Computed values

Compound, Symmetry, Case, Method, Remark, ⁶⁹Ga isotropic hyperfine coupling [MHz], "b(⁶⁹Ga) (axial hf term, A∥ = a + 2b) [MHz]"
β-Ga2O3, No. 12, "substitutional Zn on the Ga site, charge +1, spin 1, on the Ga site with 4 O at a mean 1.84 Å, about Cs symmetry, nucleus: Ga with 6 O at 1.92 to 2.06 Å, 2.04 Å from the atom with the most spin, mean of 2 alike", DD-PBE0 on HSE06 geometries, the isotropic part lacks core polarization, -24.0, 0.14
α-GaN, -, "complex of substitutional O on the N site and a F interstitial, charge +1, spin 1/2, about C1 symmetry, nucleus: Ga with 4 N at 1.94 Å, 1.94 Å from the atom with the most spin", PBEsol on HSE06 geometries, this charge is never the stable one; the isotropic part lacks core polarization, -71.9, -1.59
InGaZnO4, No. 10, "complex of substitutional Si on the Ga site and a vacancy on the Zn sublattice, Ga and Zn ordered in rows, charge 0, spin 1/2, about C1 symmetry, nucleus: Ga with 4 O at 1.83 to 1.88 Å, 2.45 Å from the atom with the most spin", DFT-HSE06, this charge is never the stable one; the isotropic part lacks core polarization, -51.2, 0.94
c-Si, -, "complex of substitutional Ga and substitutional Sn, charge 0, spin 1/2, about C3v symmetry, nucleus: Ga with 3 Si at 2.36 to 2.37 Å and 1 Sn at 2.66 Å, part of the defect, 2.66 Å from the atom with the most spin", DFT-HSE06, probably depends on the cell's size; the isotropic part lacks core polarization, -11.5, 41.3
zinc-blende GaP, No. 216, "substitutional O on the P site, charge 0, spin 1/2, about C3v symmetry, nucleus: Ga with 3 P at 2.36 Å, with the most spin", r2SCAN on HSE06 geometries, the isotropic part lacks core polarization; in a test radical the isotropic part was over 25% off the all-electron value, 1628, 81.2